Calculated properties

At the r2SCAN+rVV10 level, Nb$_{3}$SBr$_{7}$ (P3m1) (calculated at 600 K) shows a median mean free path of heat carriers of 27 nm, a median speed of heat-carrying phonons of 2.2 km s⁻¹ and a median lifetime of heat-carrying phonons of 11 ps.
According to r2SCAN, the lithium silver plutonium oxide Li$_{2}$Ag$_{3}$PuO$_{6}$ (C2/m) (calculated at 300 K) has a median mean free path of heat carriers of 40 nm, a median speed of heat-carrying phonons of 3.3 km s⁻¹ and a median lifetime of heat-carrying phonons of 13 ps.
At the r2SCAN level, Mg$_{2}$SiO$_{4}$ (P$\bar{3}$m1) (calculated at 300 K) shows a median mean free path of heat carriers of 18 nm, a median speed of heat-carrying phonons of 4.6 km s⁻¹ and a median lifetime of heat-carrying phonons of 3.8 ps.
At the r2SCAN level, BaRhSbO$_{6}$ (P312) (calculated at 600 K) shows a median mean free path of heat carriers of 8.4 nm, a median speed of heat-carrying phonons of 2.5 km s⁻¹ and a median lifetime of heat-carrying phonons of 4.1 ps.
At the r2SCAN+rVV10 level, the strontium copper chloride Sr$_{2}$CuCl$_{6}$ (P2$_{1}$/c) (calculated at 300 K) shows a median mean free path of heat carriers of 21 nm, a median speed of heat-carrying phonons of 2.0 km s⁻¹ and a median lifetime of heat-carrying phonons of 8.1 ps.
At the r2SCAN level, NiSi$_{3}$P$_{4}$ (I$\bar{4}$2m) (calculated at 600 K) shows a median mean free path of heat carriers of 95 nm, a median speed of heat-carrying phonons of 4.0 km s⁻¹ and a median lifetime of heat-carrying phonons of 20 ps.
At the r2SCAN+rVV10 level, Ba1 Mg1 Sb2 Sn1 (Cmc2$_{1}$) (at 300 K) shows a median mean free path of heat carriers of 22 nm, a median speed of heat-carrying phonons of 1.6 km s⁻¹ and a median lifetime of heat-carrying phonons of 11 ps.
According to r2SCAN, Zr$_{2}$RuPdBi$_{2}$ intermetallic (I$\bar{4}$2d) (calculated at 300 K) has a median mean free path of heat carriers of 74 nm, a median speed of heat-carrying phonons of 2.2 km s⁻¹ and a median lifetime of heat-carrying phonons of 30 ps.
At the r2SCAN level, the copper indium aluminum sulfide Cu$_{2}$InAlS$_{4}$ (I$\bar{4}$) (calculated at 300 K) shows a median mean free path of heat carriers of 170 nm, a median speed of heat-carrying phonons of 2.6 km s⁻¹ and a median lifetime of heat-carrying phonons of 54 ps.
According to r2SCAN+U, CrO(OH) (Pmn21) (at 300 K) has a median mean free path of heat carriers of 86 nm, a median speed of heat-carrying phonons of 4.6 km s⁻¹ and a median lifetime of heat-carrying phonons of 17 ps.
At the r2SCAN level, the potassium chromium selenide KCr$_{3}$Se$_{3}$ (P6$_{3}$/m) (calculated at 600 K) shows a median mean free path of heat carriers of 5.4 nm, a median speed of heat-carrying phonons of 1.7 km s⁻¹ and a median lifetime of heat-carrying phonons of 2.6 ps.
At the r2SCAN level, PdSe2 (C2/c) (at 300 K) shows a median mean free path of heat carriers of 48 nm, a median speed of heat-carrying phonons of 1.9 km s⁻¹ and a median lifetime of heat-carrying phonons of 24 ps.
According to r2SCAN, the barium neodymium indium oxide BaNd$_{2}$In$_{2}$O$_{7}$ (P4$_{2}$/mnm) (calculated at 300 K) has a median mean free path of heat carriers of 33 nm, a median speed of heat-carrying phonons of 2.6 km s⁻¹ and a median lifetime of heat-carrying phonons of 13 ps.
According to r2SCAN+rVV10, Zn$_{2}$Sn$_{2}$Sb$_{3}$P (C2) (calculated at 600 K) has a median mean free path of heat carriers of 83 nm, a median speed of heat-carrying phonons of 2.1 km s⁻¹ and a median lifetime of heat-carrying phonons of 39 ps.
At the r2SCAN level, the sodium niobium sulfide NaNbS$_{6}$ (Cc) (calculated at 300 K) shows a median mean free path of heat carriers of 13 nm, a median speed of heat-carrying phonons of 2.1 km s⁻¹ and a median lifetime of heat-carrying phonons of 5.3 ps.
According to r2SCAN+U, the calcium vanadium oxide Ca$_{2}$VO$_{3}$ (Immm) (calculated at 300 K) has a median mean free path of heat carriers of 69 nm, a median speed of heat-carrying phonons of 4.2 km s⁻¹ and a median lifetime of heat-carrying phonons of 15 ps.